First-principles data

crystal	space group	system	method	result
BeHgZn2S4	R3m	-1.5% uniaxial strain along [1-100]	PET-OMAD-S+D3(BJ) (machine-learned potential)	volume per atom 18.6 Å³ per atom
Ga2Al2N3P	P3m1	-	HSE06	volume per atom 12.8 Å³ per atom
CaPtAgGe2	I-4m2	-	r²SCAN	DOS within ~0.2 eV of E_F 0.439 states/eV per atom; G_Hill 29.50 GPa; modulus of elasticity (Hill average) 80.04 GPa; Poisson's ratio from the Hill-averaged bulk and shear moduli 0.357; polycrystalline longitudinal sound velocity 3.994 km/s; transverse wave speed c_T in a polycrystalline solid 1.884 km/s
MgHfN2	R-3m	-	revTPSS	volume per atom 11.2 Å³ per atom